DFT results

At the r2SCAN+rVV10 level, the band of the bend of OH bonded to Si (the highest in wavenumber of 3 such; one mode per cell) at the reacting site after the step O-H* + O-MoOCl3* → (O)2MoOCl2* + HCl (earlier: MoOCl4 binds at O-H and loses Cl as HCl) on a-SiO2 (4.1 OH/nm²) (cell area 1.5 nm²) (remark: one small patch, and a learned potential made the glass; the product may have lower forms) shows a contribution of the assigned motion to the band of 67 %.

According to r2SCAN+rVV10, the band of the antisymmetric Si-C stretch of CH3 bonded to Si (mixed with the antisymmetric Si-N stretch of N bonded to three Si; the higher in wavenumber of 2 such; one mode per cell) at the reacting site after the step N-H* + SiMe3(NMe2) → N-SiMe3* + HNMe2 on amorphous Si3N4 with 4.3 NH2 and 4.3 NH per nm² (1.2 nm² cell) (remark: one small patch, and a learned potential made the glass; the product may have lower forms; less sure, as it couples to atoms that were held) has a contribution of the assigned motion to the band of 40 %.